| Crystal | System | Theory | Remark | Static k value perpendicular to the c-axis at fixed strain | Static dielectric constant along c at fixed strain |
|---|---|---|---|---|---|
| wurtzite GaN doped with 4.17% Gd on the cation sites | stress-free, one quasi-random Ga46Gd2N48 cell | DFT (LDA) | not checked against measurements | 10.07 | 11.17 |
| wurtzite AlN doped with 8.33% Sc on the cation sites | stress-free, one quasi-random Al44Sc4N48 cell | DFT-r2SCAN | - | 8.21 | 10.01 |
| wurtzite AlN co-doped with Zn (16.7% of cation sites) and Ti (16.7% of cation sites) | (0001) film at -3% biaxial strain, one quasi-random Al32Zn8Ti8N48 cell | DFT-r2SCAN | not checked against measurements | 9.56 | 11.20 |
| wurtzite AlN co-doped with Mg (8.33% of cation sites) and Sn (8.33% of cation sites) | stress-free, one quasi-random Al40Mg4Sn4N48 cell | DFT-PBEsol | - | 8.77 | 10.67 |
| wurtzite GaN with Gd on 8.33% of the cation sites | (0001) film at 0% biaxial strain, one quasi-random Ga44Gd4N48 cell | r2SCAN+rVV10 | not checked against measurements | 10.22 | 11.61 |
| wurtzite AlN co-doped with Ca (16.7% of cation sites) and Hf (16.7% of cation sites) | (0001) film at +3% biaxial strain, one quasi-random Al32Ca8Hf8N48 cell | r2SCAN+rVV10 | not checked against measurements | 10.26 | 13.46 |
| wurtzite GaN co-doped with Ca (25% of cation sites) and Zr (25% of cation sites) | stress-free, one quasi-random Ga24Ca12Zr12N48 cell | r2SCAN+rVV10 | not checked against measurements | 11.91 | 15.19 |
| layer-ordered wurtzite AlN with dopants filling adjoining basal planes in succession (Mg on 25% and Zr on 25% of all cation sites) | stress-free, Al24Mg12Zr12N48 cell | DFT-HSE06 | - | 9.99 | 11.11 |
| Sn-doped wurtzite ZnO with Sn on 4.17% of cation sites and charge-compensating vacancies on 4.17% of cation sites | stress-free, one quasi-random Zn44Sn2O48 cell | r2SCAN+rVV10 | not checked against measurements | 8.95 | 11.47 |
| wurtzite AlN with Nd on 33.3% of the cation sites | stress-free, one quasi-random Al32Nd16N48 cell | DFT-HSE06 | - | 12.14 | 15.31 |
| wurtzite-type AlN with boron on 8.33% of the cation sites, segregated to every second (0001) plane | stress-free, Al44B4N48 cell | DFT (LDA) | - | 8.53 | 9.74 |
| wurtzite Al0.75Sc0.25N with Gd on 2.08% of the cation sites | stress-free, one quasi-random Al35Sc12GdN48 cell | DFT-HSE06 | - | 9.09 | 12.09 |
| wurtzite ZnO doped with 16.7% Be on the cation sites | stress-free, one quasi-random Zn40Be8O48 cell | DFT-r2SCAN | not checked against measurements | 8.70 | 9.61 |
| wurtzite AlN co-doped with Zn (16.7% of cation sites) and Hf (16.7% of cation sites) | (0001) film at +1% biaxial strain, one quasi-random Al32Zn8Hf8N48 cell | DFT (LDA) | not checked against measurements | 10.00 | 14.22 |
| wurtzite-structure AlN alloyed with La at 25% cation-site occupancy, La atoms filling entire columns along c | stress-free, Al36La12N48 cell | DFT-HSE06 | - | 13.19 | 13.70 |
| wurtzite AlN co-doped with Zn (8.33% of cation sites) and Hf (8.33% of cation sites) | (0001) film at +1% biaxial strain, one quasi-random Al40Zn4Hf4N48 cell | DFT-PBEsol | not checked against measurements | 9.26 | 12.54 |
| wurtzite AlN co-doped with Zn (4.17% of cation sites) and Zr (4.17% of cation sites) | stress-free, one quasi-random Al44Zn2Zr2N48 cell | DFT-PBEsol | - | 8.78 | 10.76 |
| wurtzite AlN doped with 8.33% Lu on the cation sites | (0001) film at -2% biaxial strain, one quasi-random Al44Lu4N48 cell | DFT (LDA) | not checked against measurements | 8.27 | 9.79 |
| wurtzite AlN co-doped with Mg (6.25% of cation sites) and W (2.08% of cation sites) | stress-free, one quasi-random Al44Mg3WN48 cell | DFT-r2SCAN | - | 8.13 | 9.92 |
| wurtzite GaN doped with 8.33% In on the cation sites | (0001) film at 0% biaxial strain, one quasi-random Ga44In4N48 cell | DFT (LDA) | not checked against measurements | 10.01 | 11.05 |
| wurtzite GaN with Sc on 50% of the cation sites | (0001) film at -1% biaxial strain, one quasi-random Ga24Sc24N48 cell | r2SCAN+rVV10 | not checked against measurements | 10.92 | 14.41 |
| wurtzite ZnO with Na on 4.17% of the cation sites and compensating vacancies on 2.08% of the O sites | stress-free, one quasi-random Zn46Na2O47 cell | r2SCAN+rVV10 | not checked against measurements | 8.59 | 9.53 |
| wurtzite AlN doped with 27.1% Sc on the cation sites | (0001) film at -1% biaxial strain, one quasi-random Al35Sc13N48 cell | DFT (LDA) | not checked against measurements | 9.39 | 12.04 |
| Hf,C-codoped wurtzite Al0.67Sc0.33N with 2.08% of the cation sites occupied by Hf and 2.08% of the anion sites by C | stress-free, one quasi-random Al31Sc16HfCN47 cell | r2SCAN+rVV10 | - | 9.64 | 13.85 |